NiSi64 (P-43m) by r²SCAN shifted to the HSE06 gap → coefficient of direct absorption for 589 nm light 2.3 per μm, theoretical maximum power conversion efficiency of a 0.5 μm thick solar cell from direct absorption 14.8 %
CrLi6O5Br (I-4m2, #119) by r²SCAN+U shifted to the HSE06 gap → coefficient of direct absorption for 589 nm light 0.00 per μm, theoretical maximum power conversion efficiency of a 0.5 μm thick solar cell from direct absorption 6.3 %